{"formula": "reaction HBr* → Br* + H* on Mo/N-terminated β-Mo2N(001)", "xc": "rev-vdW-DF2", "remark": "not checked against measurements", "reaction energy with each species adsorbed separately [eV]": -2.21}